With DFT (r2SCAN), we obtain for a Ga atom (bonded to 4 O; 3.74 Å from the defect) at interstitial H (charge -1; as H on metal; nearest metals Zn at 1.6 Å, Zn at 1.8 Å, In at 2.7 Å, Zn at 3.2 Å and Zn at 3.6 Å) in amorphous InGaZnO4 (cooled at 270 K/ps) (remark: not checked against measurements; a learned potential made the glass; the structure isn't a minimum in HSE06; usually not the lowest form at this charge; without the cell's charged background, about 0.2 eV higher per unit of positive charge; with the core hole its sign may differ) a Ga 1s binding energy shift in the initial-state approximation, relative to the Ga mean in the pristine film of -0.05 eV and an initial-state chemical shift of the Ga 1s XPS binding energy from the same atom's defect-free value of -0.04 eV.
With DFT (r2SCAN), we obtain for a Ga atom (bonded to 5 O; 3.93 Å from the defect) at interstitial H (charge +1; as a hydroxyl; nearest metals Ga at 2.5 Å, Ga at 2.7 Å, Ga at 2.8 Å, Ga at 2.8 Å and Ga at 2.8 Å) in amorphous Ga2O3 (remark: not checked against measurements; a learned potential made the glass; without the cell's charged background, about 0.2 eV higher per unit of positive charge; with the core hole its sign may differ) a Ga 1s binding energy shift in the initial-state approximation, relative to the Ga mean in the pristine film of 0.56 eV and an initial-state chemical shift of the Ga 1s XPS binding energy from the same atom's defect-free value of 0.14 eV.